DFT results

With GGA-PBEsol, we obtain for ordered Sc₀.₅In₀.₅N (No. 164) a frequency of the lowest Γ-point optical mode (negative values denote imaginary frequencies) of 76.94 cm^-1.
Calculations on ordered In₀.₅Ga₀.₅N (No. 156) (+1.2% [0001] uniaxial strain) with PET-OMAD-S+D3(BJ) (machine-learned potential) yield a frequency of the lowest Γ-point optical mode (negative values denote imaginary frequencies) of 99.72 cm^-1.
Calculations on AuCoIn (No. 194) with SevenNet-l3i5 (machine-learned potential) yield a frequency of the lowest Γ-point optical mode (negative values denote imaginary frequencies) of -55.28 cm^-1.
Calculations on BaTiO₃ (barium metatitanate) (No. 38) (uniaxially strained by +3% along [010], zero transverse strain) with rigid-ion Morse (force field) (remark: doubtful) yield a frequency of the lowest Γ-point optical mode (negative values denote imaginary frequencies) of 173.9 cm^-1.
Calculations on Ba2SrO3 (P-3m1) with SevenNet-l3i5 (machine-learned potential) yield a frequency of the lowest Γ-point optical mode (negative values denote imaginary frequencies) of 55.30 cm^-1.
With PET-OMat-S (machine-learned potential), we obtain for gamma-zirconium monohydride (pressurized to 3 GPa) a frequency of the lowest Γ-point optical mode (negative values denote imaginary frequencies) of 157.7 cm^-1.
Calculations on an atomically thin sheet of InSe (indium(II) selenide) with GGA-PBEsol yield a frequency of the lowest Γ-point optical mode (negative values denote imaginary frequencies) of 36.41 cm^-1.
With PET-OMat-S (machine-learned potential), we obtain for HfRh₃ (No. 221) (pressurized to 15 GPa) a frequency of the lowest Γ-point optical mode (negative values denote imaginary frequencies) of 148.6 cm^-1.
Calculations on BiNbSe₄ (No. 65) with MACE-MPA-0 (machine-learned potential) yield a frequency of the lowest Γ-point optical mode (negative values denote imaginary frequencies) of -77.15 cm^-1.
Calculations on 2H-indium monoarsenide ((0001) in-plane biaxial strain of +0.5%) with GGA-PBEsol yield a frequency of the lowest Γ-point optical mode (negative values denote imaginary frequencies) of 38.08 cm^-1.
With Stillinger-Weber (force field), we obtain for ordered Zn₀.₅Hg₀.₅S₀.₅Se₀.₅ (No. 160) a frequency of the lowest Γ-point optical mode (negative values denote imaginary frequencies) of 68.92 cm^-1.
With vdW-DF-C09, we obtain for NaBrF6 (R-3) a frequency of the lowest Γ-point optical mode (negative values denote imaginary frequencies) of 31.78 cm^-1.